First-principles data

formula & symmetry & method & formation energy [eV per atom] \\
\hline
La₆As₃SeS₂ & C2/m, monoclinic & r2SCAN+rVV10 & -2.15 \\
UTiF₆ & Immm, orthorhombic & r2SCAN+U & -3.77 \\